formula	theory	remark	ΔE_form (ref. CH4(g) and H2(g)) [eV]
EtCp adsorbed on Ir(100)	RPBE//rev-vdW-DF2	the same calculation in rev-vdW-DF2 missed its lab check	6.40